Within HSE06, LiLa2PtO6 (space group P21/c) is found to have a highest Pt on-site moment magnitude within atom-centered spheres of 0.36 μ_B and a highest O on-site moment magnitude within atom-centered spheres of 0.11 μ_B.
CeVSbO6 (space group P-31c) was studied in HSE06, where its computed Eg (direct) equals 1.45 eV and its bandgap calculated with spin–orbit coupling (SOC) equals 1.29 eV.
triclinic NiCrV4O12 (space group P1) was studied in r²SCAN+U, where its nickel 3d occupation number per atom equals 8.1, its occupied Ni 3d band center relative to the valence band maximum equals -4.41 eV, its chromium 3d occupation number per atom equals 4.0, its occupied Cr 3d band center relative to the valence band maximum equals -3.68 eV, its vanadium 3d occupation number per atom equals 2.9 and its occupied V 3d band center relative to the valence band maximum equals -5.47 eV.
Within r2SCAN, tetragonal Ni15GaSi4 (space group P4/mmm) is found to have an average Bader volume of Ni of 10.5 Å^3, an average Bader volume of Ga of 10.8 Å^3 and an average Bader volume of Si of 10.7 Å^3.
Within HSE06, orthorhombic Ag2SnSe2S (space group Cmc21) is found to have a computed bandgap energy of 0.82 eV.
monoclinic SrFeO3 (space group P21/m) was studied in r²SCAN+U shifted to the HSE06 gap, where its computed absorption onset energy minus bandgap equals 0.41 eV, its photon energy hν at the 10 per micron onset of direct absorption equals 1.97 eV and its maximum theoretical PV efficiency for a 0.5-micrometer-thick absorber (direct absorption only) equals 18.0 %.
Within r2SCAN, orthorhombic Ni4GaSn (space group Pmc21) is found to have a tin 5s occupation number per atom of 1.4, a barycentre of the filled part of the Sn 5s band referenced to the Fermi energy of -8.60 eV, a tin 5p occupation number per atom of 3.0 and a barycentre of the filled part of the Sn 5p band referenced to the Fermi energy of -4.42 eV.
Within r²SCAN+U, KAg2FeV2O8 (space group P-3) is found to have a density of states effective mass for electrons of 7.4 mₑ, an effective density of states in the conduction band at 300 K of 5e+20 per cm³, a CB1–CB2 separation within the CBM spin channel of 0.05 eV, a valence-band hole effective mass of 5.3 mₑ, a hole DOS mass mdh of 7.7 mₑ and a VB effective density of states at 300 K of 5.3e+20 per cm³.